DFT results

r²SCAN-L predicts that a neutral Au-on-Sc antisite in ScRhAu2 [P4/mmm] (32-atom cell, from the pure elements) (remark: doubtful: it includes the strain energy of another functional's geometry) has a defect formation energy of 2.80 eV. r2SCAN predicts that neutral antisite P on the Al sublattice (site 3 of 6) in Al3AsP2 [Pm] (48-atom supercell, referenced to the pure elements) has a defect formation energy of 3.45 eV. r²SCAN+rVV10 gives a neutral Ca vacancy in rorisite (CaFCl) [P4/nmm] (under +1.2% of biaxial strain in the (001) plane, 24-atom cell, from the pure elements) a defect formation energy of 11.81 eV. r²SCAN-L gives a neutral Se vacancy (next to 4 Mo) in Mo6AgSe8 [R-3] (30-atom cell, from the pure elements) (remark: doubtful: it includes the strain energy of another functional's geometry) a defect formation energy of 2.13 eV. MACE-MPA-0 (machine-learned potential) predicts that neutral antisite Co on the Al sublattice (next to 4 Al, 2 Co and 6 Nb) in AlCoNb [Amm2] (36-atom supercell, referenced to the pure elements) has a defect formation energy of 0.41 eV. PBEsol gives a neutral Mg vacancy (6-fold site) in AuMg5Zn2 [Fmmm] (32-atom supercell, referenced to the pure elements) a defect formation energy of 0.76 eV. PBEsol predicts that neutral antisite Pt on the Sb sublattice (site 2 of 3) in Ni3PtSb4Sr2 [P-4m2] (30-atom supercell, referenced to the pure elements) has a defect formation energy of 0.57 eV. r2SCAN gives neutral antisite Li on the Ti sublattice in LiNOTi [Pmmn] (32-atom supercell, referenced to the pure elements) (remark: doubtful: it includes the strain energy of another functional's geometry) a defect formation energy of 7.83 eV. r²SCAN+rVV10 gives a neutral Cu-on-Ga antisite (4-fold site) in Ca3Cu8Ga3 [P-1] (28-atom cell, from the pure elements) a defect formation energy of 0.77 eV. PBEsol predicts that a neutral Au vacancy in AuInNi2Sb [P3m1] (45-atom supercell, referenced to the pure elements) has a defect formation energy of 0.85 eV. HSE06 predicts that a neutral Zr vacancy (site 1 of 3) in HfN7Zr6 [C2/m] (28-atom supercell, referenced to the pure elements) (remark: doubtful: it includes the strain energy of another functional's geometry) has a defect formation energy of 2.88 eV. HSE06 predicts that a neutral La vacancy in LaYGa2Al2 [P-3m1] (24-atom cell, from the pure elements) (remark: doubtful: it includes the strain energy of another functional's geometry) has a defect formation energy of 4.64 eV. HSE06+D3(BJ) predicts that neutral antisite S on the Se sublattice (site 1 of 3) in S3Se3Sn2Ta [P3m1] (36-atom supercell, referenced to the pure elements) (remark: doubtful: it includes the strain energy of another functional's geometry) has a defect formation energy of -0.33 eV. r2SCAN gives a neutral Hf vacancy (site 1 of 3) in Hf5Ru6Zr [Cmmm] (36-atom supercell, referenced to the pure elements) a defect formation energy of 4.23 eV. r²SCAN+rVV10 gives a neutral Cl vacancy (site 2 of 3) in TaCl4 (tantalum tetrachloride) [C2/m] (Cl-rich limit, 40-atom supercell) a defect formation energy of 3.63 eV. MS2 gives the neutral Li interstitial in Ge2Si [P2_1] (Si-rich limit, 24-atom supercell) (remark: doubtful: it includes the strain energy of another functional's geometry) a defect formation energy of 0.69 eV.